1. perovskite SrTiO$_{3}$/CaZrO$_{3}$ (111) superlattice, 3 and 1 cation planes in turn, stress-free, space group R3: PBEsol (remark: not checked against measurements) min. optical phonon freq. at Γ (40 atoms/cell, no NAC) 75 cm^-1, frequency of the highest zone-center optical mode (40 atoms per cell, no LO/TO splitting) 825 cm^-1
2. BaZrO$_{3}$ perovskite, (110) film at 0% biaxial strain, space group P-1: PBEsol (remark: not checked against measurements; its symmetry isn't settled) min. optical phonon freq. at Γ (20 atoms/cell, no NAC) 12 cm^-1, frequency of the highest zone-center optical mode (20 atoms per cell, no LO/TO splitting) 788 cm^-1
3. Ruddlesden-Popper Sr3Hf2O7, (001) film at -2% biaxial strain, space group C2/c: PBEsol (remark: not checked against measurements) min. optical phonon freq. at Γ (24 atoms/cell, no NAC) 58 cm^-1, frequency of the highest zone-center optical mode (24 atoms per cell, no LO/TO splitting) 832 cm^-1
4. Ca-doped rock-salt MgO (4 Ca replacing Mg in 16 formula units), one quasi-random cell, stress-free, space group P1: PBEsol (remark: not checked against measurements) min. optical phonon freq. at Γ (32 atoms/cell, no NAC) 164 cm^-1, frequency of the highest zone-center optical mode (32 atoms per cell, no LO/TO splitting) 620 cm^-1
5. NaTaO$_{3}$ perovskite, stress-free, space group Pnma: PBEsol (remark: not checked against measurements) min. optical phonon freq. at Γ (20 atoms/cell, no NAC) 59 cm^-1, frequency of the highest zone-center optical mode (20 atoms per cell, no LO/TO splitting) 938 cm^-1
6. rutile TiO2 with 2 Ba for Ti and 2 O vacancies in 8 formula units, lowest arrangement found, stress-free, space group Ima2: PBEsol (remark: not checked against measurements; the rutile cell is probably only metastable; the rutile cell is partly reconstructed; functionals give different space groups) min. optical phonon freq. at Γ (22 atoms/cell, no NAC) 76 cm^-1, frequency of the highest zone-center optical mode (22 atoms per cell, no LO/TO splitting) 854 cm^-1
7. rutile TiO2 with 4 F for O and 1 Ti vacancy in 16 formula units, lowest arrangement found, stress-free, space group P1: PBEsol (remark: not checked against measurements) min. optical phonon freq. at Γ (47 atoms/cell, no NAC) 53 cm^-1, frequency of the highest zone-center optical mode (47 atoms per cell, no LO/TO splitting) 848 cm^-1
8. anatase TiO2, (112) film at -0.5% biaxial strain, space group C2/c: PBEsol (remark: not checked against measurements) min. optical phonon freq. at Γ (24 atoms/cell, no NAC) 70 cm^-1, frequency of the highest zone-center optical mode (24 atoms per cell, no LO/TO splitting) 811 cm^-1
9. Y-doped anatase TiO$_{2}$ with 2 Y substituting for Ti and 1 oxygen vacancy per 12 formula units, lowest arrangement found, stress-free, space group P1: PBEsol (remark: not checked against measurements) min. optical phonon freq. at Γ (35 atoms/cell, no NAC) 70 cm^-1, frequency of the highest zone-center optical mode (35 atoms per cell, no LO/TO splitting) 855 cm^-1
10. perovskite (SrTiO$_{3}$)_4 containing 3 substitutional Ba at Sr positions, lowest arrangement found, stress-free, space group Pm: PBEsol (remark: not checked against measurements; a lower form of the perovskite cell exists) min. optical phonon freq. at Γ (20 atoms/cell, no NAC) 93 cm^-1, frequency of the highest zone-center optical mode (20 atoms per cell, no LO/TO splitting) 782 cm^-1
11. rutile TiO2 with 2 Y for Ti and 1 O vacancy in 8 formula units, lowest arrangement found, (001) film at 0% biaxial strain, space group Imm2: PBEsol (remark: not checked against measurements) min. optical phonon freq. at Γ (23 atoms/cell, no NAC) 48 cm^-1, frequency of the highest zone-center optical mode (23 atoms per cell, no LO/TO splitting) 809 cm^-1
12. Y-doped rutile TiO$_{2}$ with 2 Y replacing Ti and 1 O vacancy per 8 formula units, lowest arrangement found, (101) film clamped to the lattice of IrO2, space group P1: PBEsol (remark: not checked against measurements; the rutile cell is partly reconstructed) min. optical phonon freq. at Γ (23 atoms/cell, no NAC) 78 cm^-1, frequency of the highest zone-center optical mode (23 atoms per cell, no LO/TO splitting) 844 cm^-1
13. a (110) superlattice of rock-salt SrO and BaO, 2 and 2 cation planes in turn, stress-free, space group Pmmn: PBEsol (remark: not checked against measurements) min. optical phonon freq. at Γ (16 atoms/cell, no NAC) 62 cm^-1, frequency of the highest zone-center optical mode (16 atoms per cell, no LO/TO splitting) 381 cm^-1
14. Ca-doped rock-salt MgO (2 Ca replacing Mg in 16 formula units), one quasi-random cell, stress-free, space group Fmmm: PBEsol (remark: not checked against measurements) min. optical phonon freq. at Γ (32 atoms/cell, no NAC) 219 cm^-1, frequency of the highest zone-center optical mode (32 atoms per cell, no LO/TO splitting) 606 cm^-1
15. rutile-type TiO$_{2}$ with 1 Sc and 1 P substituted on the Ti sublattice per 8-formula-unit cell, lowest arrangement found, stress-free, space group Cm: PBEsol (remark: not checked against measurements) min. optical phonon freq. at Γ (24 atoms/cell, no NAC) 20 cm^-1, frequency of the highest zone-center optical mode (24 atoms per cell, no LO/TO splitting) 895 cm^-1
16. rock-salt phase of BeO, stress-free, space group Fm-3m: PBEsol (remark: not checked against measurements; the rock-salt cell is probably only metastable) min. optical phonon freq. at Γ (16 atoms/cell, no NAC) 130 cm^-1, frequency of the highest zone-center optical mode (16 atoms per cell, no LO/TO splitting) 952 cm^-1
17. perovskite BaTiO3 with 7 Hf for Ti in 8 formula units, one quasi-random cell, stress-free, space group P4/m: PBEsol (remark: not checked against measurements; its symmetry isn't settled; a negative frequency is imaginary) min. optical phonon freq. at Γ (40 atoms/cell, no NAC) -12 cm^-1, frequency of the highest zone-center optical mode (40 atoms per cell, no LO/TO splitting) 834 cm^-1
18. rutile TiO$_{2}$:Be (1 Be_Ti + 1 Be_i per 8 f.u.), lowest arrangement found, stress-free, space group P1: PBEsol (remark: not checked against measurements; the rutile cell is partly reconstructed) min. optical phonon freq. at Γ (25 atoms/cell, no NAC) 39 cm^-1, frequency of the highest zone-center optical mode (25 atoms per cell, no LO/TO splitting) 882 cm^-1
19. perovskite SrTiO$_{3}$/BaZrO$_{3}$ (110) superlattice, 2 and 2 cation planes in turn, stress-free, space group P2: PBEsol (remark: not checked against measurements) min. optical phonon freq. at Γ (40 atoms/cell, no NAC) 36 cm^-1, frequency of the highest zone-center optical mode (40 atoms per cell, no LO/TO splitting) 809 cm^-1
20. LaScO$_{3}$ perovskite, (001) film at +3% biaxial strain, space group P21/m: PBEsol (remark: not checked against measurements) min. optical phonon freq. at Γ (20 atoms/cell, no NAC) 86 cm^-1, frequency of the highest zone-center optical mode (20 atoms per cell, no LO/TO splitting) 638 cm^-1
21. perovskite (BaTiO$_{3}$)_8 containing 1 substitutional Si at Ti positions, stress-free, space group Cm: PBEsol (remark: not checked against measurements; functionals give different space groups) min. optical phonon freq. at Γ (40 atoms/cell, no NAC) 72 cm^-1, frequency of the highest zone-center optical mode (40 atoms per cell, no LO/TO splitting) 779 cm^-1
22. 8-formula-unit anatase TiO$_{2}$ supercell with 1 Zr substituted for Ti, (101) film at +2% biaxial strain, space group P1: PBEsol (remark: not checked against measurements) min. optical phonon freq. at Γ (24 atoms/cell, no NAC) 52 cm^-1, frequency of the highest zone-center optical mode (24 atoms per cell, no LO/TO splitting) 811 cm^-1
23. BaCeO$_{3}$ perovskite, stress-free, space group Pnma: PBEsol (remark: not checked against measurements) min. optical phonon freq. at Γ (20 atoms/cell, no NAC) 60 cm^-1, frequency of the highest zone-center optical mode (20 atoms per cell, no LO/TO splitting) 659 cm^-1
24. anatase-phase TiO$_{2}$ with 1 Ti replaced by Er and 1 O replaced by F in a cell of 8 formula units, lowest arrangement found, stress-free, space group Cm: PBEsol (remark: not checked against measurements) min. optical phonon freq. at Γ (24 atoms/cell, no NAC) 32 cm^-1, frequency of the highest zone-center optical mode (24 atoms per cell, no LO/TO splitting) 812 cm^-1
25. perovskite (SrTiO$_{3}$)_4 containing 1 substitutional Zr at Ti positions, (001) film clamped to the lattice of LaNiO3, space group P4: PBEsol (remark: not checked against measurements; for one orientation of the dopants) min. optical phonon freq. at Γ (20 atoms/cell, no NAC) 100 cm^-1, frequency of the highest zone-center optical mode (20 atoms per cell, no LO/TO splitting) 850 cm^-1
26. Ga-doped rutile TiO$_{2}$ with 2 Ga replacing Ti and 1 O vacancy per 8 formula units, lowest arrangement found, (110) film at 0% biaxial strain, space group P1: PBEsol (remark: not checked against measurements; for one orientation of the dopants) min. optical phonon freq. at Γ (23 atoms/cell, no NAC) 62 cm^-1, frequency of the highest zone-center optical mode (23 atoms per cell, no LO/TO splitting) 834 cm^-1
27. rock-salt MgO, (001) film at 0% biaxial strain, space group Fm-3m: PBEsol (remark: not checked against measurements) min. optical phonon freq. at Γ (16 atoms/cell, no NAC) 273 cm^-1, frequency of the highest zone-center optical mode (16 atoms per cell, no LO/TO splitting) 560 cm^-1
28. scandium-doped TiO$_{2}$ anatase with interstitial lithium (2 Sc in place of Ti and 2 Li_int in 8 formula units), lowest arrangement found, stress-free, space group P-1: PBEsol (remark: not checked against measurements; functionals give different space groups) min. optical phonon freq. at Γ (26 atoms/cell, no NAC) 70 cm^-1, frequency of the highest zone-center optical mode (26 atoms per cell, no LO/TO splitting) 783 cm^-1
29. rutile TiO$_{2}$ supercell (8 formula units) with 1 Sn substituting for Ti, stress-free, space group C2/m: PBEsol (remark: not checked against measurements) min. optical phonon freq. at Γ (24 atoms/cell, no NAC) 36 cm^-1, frequency of the highest zone-center optical mode (24 atoms per cell, no LO/TO splitting) 789 cm^-1
30. rutile-type TiO$_{2}$ with 1 Zn and 2 Ta substituted on the Ti sublattice per 8-formula-unit cell, lowest arrangement found, stress-free, space group Imm2: PBEsol (remark: not checked against measurements) min. optical phonon freq. at Γ (24 atoms/cell, no NAC) 29 cm^-1, frequency of the highest zone-center optical mode (24 atoms per cell, no LO/TO splitting) 849 cm^-1
31. perovskite CdHfO3, stress-free, space group R3c: PBEsol (remark: not checked against measurements) min. optical phonon freq. at Γ (20 atoms/cell, no NAC) 58 cm^-1, frequency of the highest zone-center optical mode (20 atoms per cell, no LO/TO splitting) 768 cm^-1
32. CaTiO$_{3}$ perovskite, (001) film at -1% biaxial strain, space group Pm: PBEsol (remark: not checked against measurements) min. optical phonon freq. at Γ (20 atoms/cell, no NAC) 113 cm^-1, frequency of the highest zone-center optical mode (20 atoms per cell, no LO/TO splitting) 810 cm^-1